Calculated properties

At the DFT-r2SCAN level, a random solid solution of Ru0.5Co1.5MnSn [Fm-3m, #225] shows an energy of formation of -0.1 eV/atom.